Calculations on the V_{Sn}^0 defect in CdSnO3 (cadmium tin oxide) in R32, rhombohedral (30-atom supercell, referenced to the pure elements) with rVV10 (remark: doubtful: it includes the strain energy of another functional's geometry) yield a defect formation energy of 10.18 eV. With EAM (force field), we obtain for the Cu_{i}^0 defect in Cu (27-atom supercell, referenced to the pure elements) a defect formation energy of 4.40 eV. Calculations on the V_{S}^0 defect (site 2 of 3) in Mo2S3Se in P3m1, trigonal (24-atom supercell, referenced to the pure elements) with LDA (remark: doubtful: it includes the strain energy of another functional's geometry) yield a defect formation energy of 3.64 eV. Calculations on the H_{i}^0 defect in BaZrO3 (barium zirconium oxide) in I4/mcm, tetragonal (30-atom supercell, referenced to the pure elements) with SevenNet-0+D3(BJ) (machine-learned potential) (remark: doubtful) yield a defect formation energy of 1.02 eV.